Computed values

crystal, functional, bulk modulus [GPa], observed
cubic InN, PBE, 121, "InN (wurtzite, P63mc): bulk modulus = 139 GPa (X-ray)"